Simulation summary

[PBE0-D3(BJ) on r2SCAN+rVV10 geometries] amorphous ZrSiO4, reaction Zr-O + NH3 → Zr-NH2 + H-O of one molecule with one Zr-O bond, at one 2.24 Å bond picked as typical, with the attacked Zr bonded to 6 O, and the leaving O to 1 Si and 2 Zr at angles of 106° and 129° to the bond (remark: barely checked against measurements; a learned potential made the glass; other bonds change too; probably about 0.2 eV too low, to judge by coupled cluster on molecules; the search is unsure in glasses with a metal; the attacked bond doesn't fully break): transition-state energy (relative to the free gas and the empty glass) = 2.41 eV
[rev-vdW-DF2 on r2SCAN+rVV10 geometries] Nb2O5 (amorphous), reaction Nb-O + NH3 → Nb-NH2 + H-O of one molecule with one Nb-O bond, attack on the Nb of an NbO5 unit at one 3.39 Å bond chosen for a low saddle point, leaving O shared by 2 Nb at 113° and 134° to that bond (remark: barely checked against measurements; a learned potential made the glass; other bonds change too; probably about 0.2 eV too low, to judge by coupled cluster on molecules; the search is unsure in glasses with a metal; the attacked bond doesn't fully break; counted from a lower form of the glass): transition-state energy (relative to the free gas and the empty glass) = -0.01 eV
[r2SCAN+rVV10] MgAl2O4 (amorphous), reaction Mg-O + HF → Mg-F + H-O of one molecule with one Mg-O bond, min. found across such bonds (remark: barely checked against measurements; a learned potential made the glass; probably about 0.2 eV too low, to judge by coupled cluster on molecules; the search is unsure in glasses with a metal; the molecule may have easier ways to react; the attacked bond doesn't fully break): transition-state energy (relative to the free gas and the empty glass) = -0.50 eV
[rev-vdW-DF2 on r2SCAN+rVV10 geometries] Zr2Al2O7 (amorphous), reaction Zr-O + NH3 → Zr-NH2 + H-O of one molecule with one Zr-O bond, min. found across such bonds (remark: barely checked against measurements; a learned potential made the glass; probably about 0.2 eV too low, to judge by coupled cluster on molecules; the search is unsure in glasses with a metal; the attacked bond doesn't fully break): transition-state energy (relative to the free gas and the empty glass) = 1.26 eV